Calculated properties

With r2SCAN+rVV10, we obtain for the reaction O-H* + SiHCl3 → O-SiCl3* + H2 on a-Al2O3 slab with 7.2 surface OH per nm² (1.11 nm² supercell) (remark: this method missed its lab check on barriers; a higher saddle may lie on the way; one patch of a glass that a learned potential made; other bonds change too; the slab has a lower form) an apparent barrier (transition state vs. separated reactants) of -0.37 eV.
Calculations on the reaction Hf(NMe2)4 → C8H23HfN4* + H* (by C-H scission; Hf(NMe2)4 = tetrakis(dimethylamido)hafnium) at a full inhibitor layer of butanethiol (bound by BuSH → C4H9S* + ½ H2; 6.1 per nm²) on clean W(110) (1.48 nm² supercell) with r2SCAN+rVV10 (remark: not checked against measurements; from a constrained structure, not a true saddle) yield an apparent barrier (transition state vs. separated reactants) of 6.65 eV, an activation barrier relative to the adsorbed state of 7.14 eV and a change in transition-state energy on inhibition, inhibited minus uninhibited, most favourable site on each surface of 10.27 eV.
With rev-vdW-DF2//r2SCAN+rVV10, we obtain for the reaction Mn(iPr-amd)2 → Mn(iPr-amd)* + iPr-amd* (Mn(iPr-amd)2 = bis(N,N'-diisopropylacetamidinato)manganese) on clean Cu(111) (1.48 nm² supercell) (remark: r2SCAN+rVV10 missed its lab check on barriers; from a constrained structure, not a true saddle) an apparent barrier (transition state vs. separated reactants) of -1.66 eV.
With optB88-vdW//r2SCAN+rVV10, we obtain for the reaction O-[C3H9Si]* + ZrCl4 → O-ZrCl3* + [C3H9Si]Cl at a full inhibitor layer of (dimethylamino)trimethylsilane (bound by SiMe3(NMe2) + H* → SiC3H9* + C2H7N; 2.5 per nm²) on a-HfO2 slab with 6.7 surface OH per nm² (1.19 nm² supercell) (remark: not checked against measurements; one patch of a glass that a learned potential made) an apparent barrier (transition state vs. separated reactants) of -0.02 eV, an activation barrier relative to the adsorbed state of 1.10 eV, a reaction energy before product desorption, relative to the separated reactants of -1.27 eV and a ΔE, separated reactants → separated products of -0.84 eV.
With rev-vdW-DF2//r2SCAN+rVV10, we obtain for the reaction [C4H9S]* + CoCp2 → C5H5* + [C4H9S]Co(C5H5) (CoCp2 = bis(cyclopentadienyl)cobalt) at a full inhibitor layer of butanethiol (bound by BuSH → C4H9S* + ½ H2; 5.7 per nm²) on clean Ru(0001) (1.57 nm² supercell) (remark: not checked against measurements; from a constrained structure, not a true saddle) an apparent barrier (transition state vs. separated reactants) of 5.73 eV and an activation barrier relative to the adsorbed state of 6.27 eV.
Calculations on the reaction O-H* + Ir(MeCp)(chd) → O-Ir(MeCp)(chd·H)* (Ir(MeCp)(chd) = (1,3-cyclohexadiene)(methylcyclopentadienyl)iridium) at a full inhibitor layer of (dimethylamino)trimethylsilane (bound by SiMe3(NMe2) + H* → SiC3H9* + C2H7N; 0.7 per nm²) on methylated amorphous SiO2 with 2.8 Si-CH3/nm² and 1.4 OH/nm² (model of SiOCH) (1.45 nm² supercell) with rev-vdW-DF2//r2SCAN+rVV10 (remark: not checked against measurements; one patch of a glass that a learned potential made; the slab may have a lower form) yield an apparent barrier (transition state vs. separated reactants) of 1.34 eV, an activation barrier relative to the adsorbed state of 1.96 eV, a change in transition-state energy on inhibition, inhibited minus uninhibited, most favourable site on each surface of 0.71 eV and a reaction energy before product desorption, relative to the separated reactants of 0.11 eV.
Calculations on the reaction MoOCl3* + H2 → MoHOCl2* + HCl on O-terminated TiN(111) (a complete O layer on the sites of the next N layer, H on a third of the O) carrying the product of O-H* + MoOCl4 → O-MoOCl3* + HCl (0.93 nm² supercell) with optB88-vdW//r2SCAN+rVV10 (remark: not checked against measurements; the precursor's own reaction is doubtful; the reference surface relaxed to a lower form) yield an apparent barrier (transition state vs. separated reactants) of 1.00 eV, a reaction energy before product desorption, relative to the separated reactants of 0.47 eV, a ΔE, separated reactants → separated products of 0.95 eV and an energy required to desorb the gaseous product of 0.48 eV.
With rev-vdW-DF2//r2SCAN+rVV10, we obtain for the reaction MoO2Cl2 → MoO2Cl* + Cl* at a full inhibitor layer of acetylacetone (enol) (bound by Hacac + OH* → C5H7O2* + H2O; 2.8 per nm²) on wz-CoO(0001) with 5.7 bridging OH nm⁻², as a model of the native oxide on cobalt (1.40 nm² supercell) (remark: not checked against measurements; a lower path may exist; from a constrained structure, not a true saddle; its electronic state is in doubt; the top may be a constrained point on the way into the layer; this method nearly closes the oxide's gap) an apparent barrier (transition state vs. separated reactants) of -0.60 eV and a change in transition-state energy on inhibition, inhibited minus uninhibited, most favourable site on each surface of 1.48 eV.
Calculations on the reaction Ru(EtCp)2 → Ru(EtCp)* + EtCp* (Ru(EtCp)2 = bis(ethylcyclopentadienyl)ruthenium) at a full inhibitor layer of butanethiol (bound by BuSH → C4H9S* + ½ H2; 7.0 per nm²), less one molecule per cell, on clean Rh(111) (0.99 nm² supercell) with r2SCAN+rVV10 (remark: not checked against measurements; a surface atom is drawn up, over an unknown barrier; from a constrained structure, not a true saddle; r2SCAN+rVV10's magnetism here may be an artefact; the reference layer relaxed to a lower form) yield an apparent barrier (transition state vs. separated reactants) of 5.03 eV, an activation barrier relative to the adsorbed state of 5.75 eV and a change in transition-state energy on inhibition, inhibited minus uninhibited, most favourable site on each surface of 7.53 eV.
With optB88-vdW//r2SCAN+rVV10, we obtain for the reaction MoO2Cl2 → MoO2Cl* + Cl* at a full inhibitor layer of hexanethiol (bound by HexSH → C6H13S* + ½ H2; 5.9 per nm²), less one molecule per cell, on clean Mo(110) (1.54 nm² supercell) (remark: not checked against measurements; the inhibitors move aside, over an unknown barrier; the reference layer relaxed to a lower form; the top may be a constrained point on the way into the layer) an apparent barrier (transition state vs. separated reactants) of -0.26 eV.
Calculations on the reaction Si-H* + Mo(PhEt)2 → Si-Mo(PhEt)(PhEt·H)* (Mo(PhEt)2 = bis(ethylbenzene)molybdenum) on H-passivated 4H-SiC(0001) with one H atom per top-layer Si (0.98 nm² supercell) with optB88-vdW//r2SCAN+rVV10 (remark: r2SCAN+rVV10 missed its lab check on barriers; a higher saddle may lie on the way; a lower path may exist; a structure isn't fully relaxed; crowded by its periodic images; on the hexagonally stacked one of this polytype's two terraces; other bonds change too) yield an apparent barrier (transition state vs. separated reactants) of 2.06 eV.
Calculations on the reaction C2H5O* + H2 → EtOH + H* at a full inhibitor layer of ethanol (bound by EtOH → C2H5O* + ½ H2; 5.4 per nm²) on clean Co(0001) (1.47 nm² supercell) with rev-vdW-DF2//r2SCAN+rVV10 (remark: r2SCAN+rVV10 missed its lab check on layers' densities and losses) yield an apparent barrier (transition state vs. separated reactants) of 0.56 eV, a reaction energy before product desorption, relative to the separated reactants of -0.30 eV, a ΔE, separated reactants → separated products of 0.16 eV and an energy required to desorb the gaseous product of 0.46 eV.